Calculated properties

ZnCdS₂ in R3m, rhombohedral, neutral V_Cd defect, 28-atom simulation cell by GGA-PBE (remark: doubtful: the moment doesn't fit the electron count, so bands are partly filled on this k-mesh) => calculated largest energy gap near the Fermi level 1.311 eV, calculated highest occupied to lowest unoccupied eigenvalue gap 0.000 eV